Simulation summary

AlCl₂/Ru(0001); RPBE//rev-vdW-DF2 (remark: the same calculation in rev-vdW-DF2 missed its lab check; some starts fell apart, so it may be short-lived); formation energy, ΔE<sub>form</sub>, using solid Al, HCl gas and H<sub>2</sub> gas as references: -3.14 eV
non-crystalline SiO<sub>2</sub> with 4.1 surface OH groups per square nanometer, reaction C5H13O2Si* + H* → C3H8 + C2H6O2Si* at a full inhibitor layer of trimethoxy(propyl)silane (bound by Si(nPr)(OMe)3 + H* → SiC5H13O2* + CH4O; 2.8 per nm²), 1.45 nm² cell; r2SCAN+rVV10 (remark: one patch of a glass that a learned potential made; the slab has a lower form); d<sub>TS</sub>(H–C) of the bond formed in the reaction: 1.31 Å; d<sub>TS</sub>(Si–C) of the bond cleaved in the reaction: 2.15 Å; d<sub>TS</sub>(O–H) of the bond cleaved in the reaction: 1.30 Å; minimum possible magnitude of the transition state's imaginary frequency: 954 cm^-1; zero-point vibrational energy correction to the reaction barrier: -0.12 eV
the intrinsic stacking fault on (111) in a random fcc Ag0.75Au0.25 alloy, without segregation; PBEsol on r2SCAN geometries (remark: the same calculation in r2SCAN missed its lab check); γ<sub>SF</sub>: 26.8 mJ/m²
polar orthorhombic HfO<sub>2</sub> (space group Pca2_1) with 3.12% of the cations replaced by Ta and 1.56% of the anions replaced by N, stress-free, one quasi-random Hf31TaO63N cell; DFT-PBEsol (remark: not checked against measurements); lattice parameter a: 5.227 Å; b-axis lattice parameter: 5.013 Å; lattice constant c: 5.041 Å
polar orthorhombic (Pca21) Hf0.5Zr0.5O2 with Al on 6.25% of the cation sites, Ge on 3.12% of the cation sites and compensating vacancies on 1.56% of the O sites, stress-free, one quasi-random Zr15Hf14Al2GeO63 cell, uniform polarization reversal with the polar and spacer layers swapping roles; DFT-r2SCAN (remark: the same calculation in r2SCAN+rVV10 missed its lab check; real films switch at far lower fields); theoretical intrinsic coercivity from the steepest slope of the polarization-reversal path, forward: 6.8 MV/cm; intrinsic coercive field from max. dE/dP along the path, backward switching: 4.9 MV/cm
aqueous conversion of [Cd(NH2OH)(H2O)5]²⁺ (octahedral, singlet, ligand bound by 1 amine N, protonated at O on N) to [Cd(NH2OH)(H2O)4]²⁺ (trigonal bipyramidal, singlet, ligand bound by 1 amine N, protonated at O on N), balanced by liquid water; ligand, in any protonation state: hydroxylamine; LC-ωPBE-D3(BJ)/SMD//B3LYP-D4 with no outer waters (remark: not checked against measurements); standard-state Gibbs free energy change (25 °C): 7.5 kJ mol⁻¹
magnesium- and hafnium-codoped wurtzite GaN, with 8.33% and 8.33% of cation sites occupied, respectively, (0001) film at +2% biaxial strain, one quasi-random Ga40Mg4Hf4N48 cell; DFT-r2SCAN (remark: not checked against measurements); low-frequency dielectric constant for E ⊥ c, clamped cell: 10.56; κ<sub>33</sub> (static, fixed strain): 12.59
dissociation of adsorbed NHNH into adsorbed NHN and H on Pt(111); optB88-vdW//rev-vdW-DF2 (remark: not checked against measurements); reaction energy for separately adsorbed reactants and products: -0.20 eV
•C≡Si_3 centre near the polar-face 4H-SiC/SiO<sub>2</sub> interface, 0.8 Å into the 4H-SiC from interface 2, the C face, (000-1), of 4H-SiC against SiO2, total charge 0, reaction: C-H + H2O → C-OH + H2; DFT-r2SCAN (remark: one path at one site in one model; the reactants have a lower arrangement; not checked against measurements); initial-state energy relative to the isolated neutral passivated site and gas-phase H<sub>2</sub>O: -0.07 eV
m-ZrO<sub>2</sub>(-111) hydroxylated with 4.5 bridging OH nm⁻², bis(ethylcyclopentadienyl)ruthenium adsorbed on a full inhibitor layer of butylphosphonic acid (bound by BuPO3H2 + OH* → PC4H10O3* + H2O; 4.5 per nm²), 1.33 nm² cell; transition-state theory on r2SCAN+rVV10 (remark: not checked against measurements; the reference layer relaxed to a lower form; with estimated vibrations); Arrhenius activation energy E<sub>a</sub>,des for desorption of the intact molecule, T = 250 °C: 0.69 eV; log10 of the prefactor of molecular desorption in s⁻¹ at 250 °C: 18.2; log10 of the first-order rate constant for molecular desorption in s⁻¹ at 150 °C: 10.0; log10 of the first-order rate constant for molecular desorption in s⁻¹ at 250 °C: 11.6; log10 of the first-order rate constant for molecular desorption in s⁻¹ at 350 °C: 12.6
bare SrO-terminated tetragonal SrTiO<sub>3</sub>(001), etch step HCl(g) → Cl (on 2 Sr) + H (on 1 O) (HCl splitting its H-Cl bond, starting over Sr and O), 1.21 nm² cell; r2SCAN+rVV10 (remark: not checked against measurements); ΔE<sub>rxn</sub> (separated reactants → product): -2.70 eV
zinc-blende InP in F-43m, No. 216, H<sub>i</sub>-H<sub>i</sub> associate, in its lowest form at each charge; DFT-HSE06 (remark: the pair may not be bound); algebraically smallest eigenvalue of P<sub>ij</sub>, the elastic dipole tensor, in the +2 charge state with E<sub>F</sub> at the valence-band edge (positive if the crystal expands): 10.2 eV; elastic dipole P<sub>mid</sub> (intermediate eigenvalue, positive for outward expansion of the crystal), charge +2, E<sub>F</sub> = VBM: 12.4 eV; elastic dipole tensor, max. principal value (q = +2, E<sub>F</sub> at VBM, > 0 for expansion): 15.6 eV
gas-phase dissociative ionization e⁻ + Te(NHMe)2 → Te(NHMe) + NHMe⁺ (rearranged) + 2 e⁻; B2GP-PLYP-D3(BJ)//ωB97X-D3(BJ) (remark: not checked against measurements); 0 K thermochemical threshold energy: 7.96 eV
TiN in Fm-3m, No. 225, Cl<sub>i</sub> center, Cl takes a site of N and pushes that atom out, under 1 bar each of HCl and H2, if no compound forms; PBEsol on rescaled r2SCAN geometries (remark: not checked against measurements; the small cell strains the interstitial, raising its energy); log10 of the equilibrium concentration of dissolved Cl in atoms per host atom at 100 °C: -128.1; log10 of the equilibrium concentration of dissolved Cl in atoms per host atom at 400 °C: -73.0; log10 of the equilibrium concentration of dissolved Cl in atoms per host atom at 800 °C: -47.4
β-ZrF<sub>4</sub>(100) with one ZrF<sub>4</sub> adunit, reaction Zr(acac)* + 3 F* → ZrF3(acac)(g) at the added Zr atom (originally bonded to 6 F), 1.54 nm² cell; ωB97M-V//r2SCAN+rVV10 (remark: not checked against measurements); E<sub>des</sub> of the etch product: 2.68 eV
InCl3 adsorbed on hydroxylated β-Ga2O3(010), with 5.8 terminal OH and 5.8 bridging OH per nm², coverage 0.73 per nm², intact; RPBE-D3//r2SCAN+rVV10 (remark: not checked against measurements; counts from the monomer, though the vapour can be largely dimers); adsorption energy, negative when adsorption is favourable: -1.86 eV